Simulation summary

r2SCAN-D4//ωB97X-D3(BJ) predicts that the gas-phase dissociative electron attachment e⁻ + TeMe(NCO) → Te(NCO) + CH3⁻ (remark: not checked against measurements) has a thermochemical reaction threshold ΔE(0 K) of 2.18 eV. r2SCAN-D4//ωB97X-D3(BJ) predicts that the NCO⁺ + In(NCO)₂ + 2e⁻ fragmentation channel of gas-phase In(NCO)₃ under electron impact (remark: not checked against measurements) has a thermochemical reaction threshold ΔE(0 K) of 15.03 eV.